First-principles data

Compound  Symmetry  Case  Method  Remark  Specific surface energy [J m⁻²]
imiterite (Ag2HgS2)  P2_1/c, No. 14  (0 1 0) facet, 11.8-Å-thick slab  PET-MAD-S 1.6+D3(BJ) (machine-learned potential)  -  0.6
monoclinic YO2 (0 1 0) surface  C2/m, No. 12  3.7-Å-thick slab  LDA  doubtful: it includes the strain energy of another functional's geometry  1.4
orthorhombic RbSr2TaO5 (0 1 0) surface  Immm, No. 71  9.4-Å-thick slab  HSE06  -  1.1
Ru2CuAl3  Cmmm  (010) surface, 12.5 Å film  r²SCAN  -  2.2
Sr2CaIn2As4  C2/m  (110) surface, 8.1 Å film  HSE06  doubtful: it includes the strain energy of another functional's geometry  0.6
tetragonal K4InBr5 (0 0 1) surface  I4/m, No. 87  6.5-Å-thick slab  PBEsol+D3  doubtful: it includes the strain energy of another functional's geometry  0.2
tetragonal ordered Hf0.8Ti0.2C (1 0 0) surface  I4/m, No. 87  10.8-Å-thick slab  MACE-MPA-0 (machine-learned potential)  -  2.6
orthorhombic AuAgCu2 (1 1 0) surface  Pmmm, No. 47  6.6-Å-thick slab  r2SCAN+SOC  -  1.1
TaMo2CN2  P-6m2  (11-20) surface, 4.3 Å film  HSE06  doubtful: it includes the strain energy of another functional's geometry  3.3
rhombohedral Au7Ag6 (10-11) surface  R-3m, No. 166  13.9-Å-thick slab  r²SCAN  -  0.8
trigonal Mo2Ru3Ni (11-20) surface  P3m1, No. 156  5.4-Å-thick slab  PET-OMat-S (machine-learned potential)  -  2.6
tetragonal CaFeNiSi2 (1 0 0) surface  I-4m2, No. 119  9.7-Å-thick slab  HSE06  doubtful: it includes the strain energy of another functional's geometry  0.8
monoclinic ordered HgS0.6Se0.4 (1 0 0) surface  C2, No. 5  14.2-Å-thick slab  r²SCAN  doubtful: it includes the strain energy of another functional's geometry  0.3
rhombohedral CaLa2ZrO6 (11-20) surface  R-3, No. 148  11.9-Å-thick slab  r²SCAN  -  1.0
Ti2Ru3Ni2Al3  P4mm  (110) surface, 6.4 Å film  r²SCAN  -  2.3
orthorhombic Au8Ag3Al2 (0 1 0) surface  Cmmm, No. 65  7.5-Å-thick slab  MACE-MPA-0 (machine-learned potential)  -  0.9